First-principles data

- orthorhombic ordered Hf0.5Zr0.5Ge(010) surface (Pmc21, #26), 10.7 Å thin film: r2SCAN calculated energy band gap 0.00 eV
- tetragonal Ag1 Li1 O4 S1(100) surface (I-4, #82), 5.1 Å thin film: WC calculated energy band gap 2.93 eV
- monoclinic Mg1 Se1 Si1 Te3 Tl2 (Cm, #8): PBEsol calculated energy band gap 0.39 eV
- orthorhombic P1 Pd2 (Cmc21, #36): HISS calculated energy band gap 0.00 eV
- tetragonal Cd1 K1 Na1 S4 Sn1(100) surface (I-4, #82), 13.9 Å thin film: r2SCAN calculated energy band gap 2.35 eV
- Ti2Co, (001) film, about 10 Å thick ({100} on the underlying cubic axes), with V for the outermost Ti: r2SCAN calculated energy band gap 0.00 eV
- monoclinic As2 Mn2 O7 (C2/m, #12): HLE17 (remark: not the ground state) calculated energy band gap 2.24 eV
- FeCN2 (P63/mmc), (11-20) surface, 6.1 Å film: HSE06 (remark: not the ground state; doubtful) calculated energy band gap 1.49 eV